Crystal; Case; Functional; Remark; Initial-state C 1s core-level binding-energy shift relative to the perfect crystal (single atom 3.7 Å from the defect center, lower value of the 2 inequivalent sites at that distance) [eV]; Initial-state C 1s core-level binding energy shift relative to the pristine crystal, averaged over 2 atoms at 3.7 Å from the defect center (higher value of 2 inequivalent site types at that distance) [eV]
4H-carborundum; fluorine–chlorine defect pair (Fᵢ–Cl_C), 4H structure, charge state +2, at the carbon site coordinated by 4 silicon atoms at 1.89 Å; DFT-r2SCAN; such values missed their lab check; 0.60; 0.86